Simulation summary

KIrS2 in P-3m1 by GW (G0W0 from HSE06) => theoretical band gap 2.6 eV
manganese oxide (Mn2O3) in No. 148, -3% biaxial strain parallel to (0001), zero out-of-plane strain by SCAN+rVV10 => theoretical band gap 0.0 eV; vs measured: unstrained Mn2O3 (ζ, perovskite, P-1): band gap 0.45 eV (direct)
tungsten molybdenum titanium selenide (WMo2TiSe8) in No. 156 by DFT (r2SCAN) => theoretical band gap 0.0 eV
W-Ti-Al compound WTi5Al2 in No. 115 by hybrid DFT (HSE06) => theoretical band gap 0.0 eV
GeSiTa in No. 151 by SCAN => theoretical band gap 0.0 eV; vs measured: GeSiTa (phase not stated): band gap 0 eV (metallic, no gap)
lead tin mercury telluride (Pb3SnHgTe5) in No. 160 by evGW0@r²SCAN => theoretical band gap 0.4 eV
In4Te2SeS in R3m by r²SCAN+rVV10 => theoretical band gap 0.6 eV
ordered GaSe0.25S0.75 in No. 12, C2/m-type order, 50% pairs of dissimilar atoms by revM06 => theoretical band gap 3.8 eV